Calculations on an O atom (bonded to 3 In; 3.20 Å from the defect) at an O vacancy (charge 0; the missing O was bonded to 1 In and 2 Ga; nearest metals Ga at 1.5 Å, Ga at 1.7 Å, In at 2.4 Å, In at 3.2 Å and Ga at 3.6 Å) in melt-quenched amorphous InGaZnO<sub>4</sub> (quench rate 3 K/ps) with LAK on r2SCAN geometries (remark: such values missed their lab check; a learned potential made the glass) yield a ¹⁷O quadrupole coupling constant (C_Q) of 4.16 MHz.